Calculated properties

Ru2Fe2Sr8O13 in C2/m, #12, T/K = 300; r2SCAN+U; median free path (heat carriers): 32 nm; median speed (heat carriers): 3.0 km/s; median lifetime (heat carriers): 10 ps
GaBiO3 in P4mm, #99, n-type conduction; HSE06 + SOC; highest power factor over relaxation time (300 K): 2.6 ×10¹⁰ W/(m K² s); highest power factor over relaxation time (600 K): 7.1 ×10¹⁰ W/(m K² s); highest power factor over relaxation time (900 K): 13 ×10¹⁰ W/(m K² s)
AuBaSeF in Cmme, #67; DFT-r2SCAN; Frohlich binding (hole): 49 meV; Frohlich binding (electron): 47 meV
27R-SiC; DFT-r2SCAN; energy of formation: -0.30 eV per atom [experiment: SiC (phase not stated): formation enthalpy = -65.3 kJ/mol (298 K, marked uncertain)]
RbSbBrF3 in P-1, #2; DFT-r2SCAN; nearest neighbours (Sb–F): 1.96 Å; nearest neighbours (Rb–F): 2.82 Å; nearest neighbours (Sb–Br): 3.07 Å
Zr3As in P42/n; DFT-PBEsol; highest phonon energy: 32 meV
AuSeO3 in P-1, #2, T/K = 600; r2SCAN+rVV10; frequency below which heat is carried in 100 nm grains (50%): 51 cm-1; frequency below which heat is carried in 100 nm grains (90%): 224 cm-1
fergusonite LaNbO4 in C2/c; DFT-r2SCAN; mean longitudinal polar phonon: 58 meV